## CCCHCO adsorbed on Ru(10-11)
optB88-vdW//rev-vdW-DF2 results
remark: the same calculation in rev-vdW-DF2 missed its lab check
energy of formation from CH₄(g), H₂O(g) and H₂(g): 4.29 eV

## H/Si(110) (H-capped everywhere but the reacting site), gain peak (mostly the antisymmetric stretch of H bonded to two Si) in the infrared difference spectrum (after less before, reacting groups only, field normal to the surface, 20 cm-1 line width) of the step SiH2CH3* → SiH* + CH4(g) (at two bonded surface atoms (Si-SiH2CH3 and Si-H)), 1.3 nm² per periodic cell
r²SCAN+rVV10 results
remark: not checked against measurements; this method's intensities are noisy on Si and Ge, and weak ones by twofold or more; the product may have lower forms
increase in IIR per cell, reported as one line of the same peak amplitude: 57 km/mol

## hydroxylated α-cristobalite SiO₂(101) (single silanols, 4.9 OH/nm²), surface O atom (bonded to H and Si, and to Hf of the adsorbate; level with the adsorbate-free surface's top heavy atom) beside the adsorbed product of the step O-Hf(NEt2)3* + NH3 → O-Hf(NH2)(NEt2)2* + HNEt2 (earlier: Hf(NEt2)4 binds at O-H and loses NEt2 as HNEt2), coverage = 0.61/nm2
HSE06 ΔSCF on r²SCAN+rVV10 geometries results
remark: its lab check passed, but had no case like this; the product may have lower forms
O 1s BE (vs. E_vac of the adsorbate-free surface, one-point calibration to experiment): 538.87 eV
O 1s core-level shift with respect to the substrate line: 0.92 eV

## O vacancy with added N near the amorphous SiO₂/amorphous InGaZnO₄ interface (model 2), depth in a-InGaZnO₄ = 0.5 Å, relative to interface 2
HSE06 results
remark: one site in one model; the defect moves or rebonds away from this site; a lower structure may be missing; includes a wider rearrangement of the stack; not checked against measurements
dissociation energy for release of a free N atom, defect charge q = +2 in both initial and final states: 1.68 eV
energy released on binding a free N atom, with the Fermi level at the valence-band maximum of amorphous InGaZnO₄: 1.96 eV
binding energy with respect to atomic N (positive = exothermic binding) at EF = EV + Eg/2 of amorphous InGaZnO₄: 1.68 eV